Computed values

cleavage of CNH2* into NH2* and C* on Al/Cu-terminated θ-CuAl2(101) / rev-vdW-DF2 / C-N distance in the transition state (breaking bond) 2.24 Å / magnitude of the transition state's imaginary frequency (rigid slab) 309 cm-1 / net Bader charge on the adsorbate in the transition state -2.59 e / zero-point correction to the forward barrier -0.10 eV
the reaction CN* → C* + N* on Al/Co-terminated CoAl(110) precovered with 4.4 N per nm², 0.91 nm² cell / rev-vdW-DF2 (remark: the surface itself rearranges) / C-N distance in the transition state (breaking bond) 1.79 Å / magnitude of the transition state's imaginary frequency (rigid slab) 422 cm-1 / net Bader charge on the adsorbate in the transition state -2.26 e / zero-point correction to the forward barrier -0.06 eV
decomposition of surface-bound CH3NH to surface-bound CH3 and NH on aluminum-terminated NiAl(100) / rev-vdW-DF2 / C-N distance in the transition state (breaking bond) 2.16 Å / magnitude of the transition state's imaginary frequency (rigid slab) 609 cm-1 / net Bader charge on the adsorbate in the transition state -1.35 e / zero-point correction to the forward barrier -0.17 eV
decomposition of surface-bound CHNH2 to surface-bound NH2 and CH on silicon-terminated Mo5Si3(110) / rev-vdW-DF2 / C-N distance in the transition state (breaking bond) 2.24 Å / magnitude of the transition state's imaginary frequency (rigid slab) 306 cm-1 / net Bader charge on the adsorbate in the transition state -1.18 e / zero-point correction to the forward barrier -0.14 eV